Computed values

Ni3Sr6O11 in Immm, No. 71 by r2SCAN -> heat of formation -2.29 eV/atom